DFT results

Task: estimate the WC result for N substituting for O (site 4 of 4) in SrVSi2O7 in Cmcm (1 in 28).
Answer: net spin magnetisation per cell 3 Bohr magnetons and maximum local spin moment 0.999 Bohr magnetons

Q: What does DFT-PBEsol give for AgLiSO₄ in No. 82?
A: The formation energy is -1.4 eV atom⁻¹.

Task: estimate the r2SCAN+D3(BJ)-ATM result for a (112̄0)-oriented surface of Rh-Sn compound Rh₂Sn₃ in No. 194 (d_slab = 6.3 Å).
Answer: surface energy per unit area 1.3 J m⁻²

Q: What does DFT-r2SCAN give for IrNi6Cu in Fmmm?
A: The density of electronic states g(E) within roughly 0.4 eV on either side of the Fermi level is 1.087 states/eV per atom, the near-EF spin polarization is -58.72 % and the maximum local spin moment is 0.763 Bohr magnetons.

Task: estimate the HSEsol result for a (101)-oriented surface of Ti-Ru compound Ti₃Ru₂ in No. 123 (d_slab = 6.0 Å).
Answer: density of electronic states g(E) within roughly 0.2 eV on either side of the Fermi level 0.535 states/eV per atom

Task: estimate the DFT-HSE06 result for the neutral indium self-interstitial (Inᵢ) in Sr-Ag-In compound Sr₃Ag₂In₉ in No. 12 (28-site supercell, all Δμ = 0 relative to the elemental phases) (remark: doubtful: it includes the strain energy of another functional's geometry).
Answer: formation energy 1.8 eV

Q: What does DFT-r2SCAN give for a neutral vacant molybdenum site (VMo) in zirconium molybdenum oxide (ZrMoO₄) in No. 65 (supercell of 24 atoms)?
A: The mean outward relaxation of the nearest neighbours around the defect is 0.258 Å and the largest host-atom relaxation distance is 0.396 Å.

Q: What does DFT-HSE06 give for the (0001) surface of Co3PtNi3 in P63/m (4.1 Å film)?
A: The magnetization M is 1.4 μB per atom.

Q: What does DFT-r2SCAN give for the (100) surface of Y2Au2Bi in P4/mbm (7.9 Å film)?
A: The surface energy per unit area is 1.1 J m⁻².

Task: estimate the DFT-r2SCAN result for lanthanum substituting for yttrium (LaY) in Y-Hf-Co compound YHfCo₄ in No. 216 (1/4 substitution) (remark: doubtful: two programs disagree under PBEsol).
Answer: density of electronic states g(E) within roughly 0.4 eV on either side of the Fermi level 0.763 states/eV per atom, net spin magnetisation per cell 14.48 Bohr magnetons and maximum local spin moment 1.270 Bohr magnetons

Q: What does LAK give for As substituting for Ir in VIr3 in Pm-3m (16.7% As)?
A: The density of electronic states g(E) within roughly 0.4 eV on either side of the Fermi level is 0.585 states/eV per atom, the near-EF spin polarization is 43.64 %, the net spin magnetisation per cell is 1.951 Bohr magnetons and the maximum local spin moment is 1.059 Bohr magnetons.

Q: What does DFT-PBEsol give for Sc3InSi4O14 in R-3m?
A: The bulk modulus B is 254 GPa.

Q: What does DFT-PBEsol give for a (001)-oriented surface of Ba-Pt-Al compound BaPtAl₂ in No. 63 (d_slab = 14.6 Å)?
A: The density of electronic states g(E) within roughly 0.2 eV on either side of the Fermi level is 0.680 states/eV per atom.

Task: estimate the DFT-r2SCAN result for a (110)-oriented surface of Hf-Nb-Ga compound Hf₂NbGa in No. 123 (d_slab = 7.3 Å).
Answer: work function φ 4.4 eV

Q: What does optB88-vdW give for Ru5Pt3 in Cmm2?
A: The density of electronic states g(E) within roughly 0.4 eV on either side of the Fermi level is 1.216 states/eV per atom.

Q: What does DFT-r2SCAN give for Sn substituting for Sb in Ca6NiSb2 in P-62m (1 in 12)?
A: The substitution energy E_sub is 1.2 eV.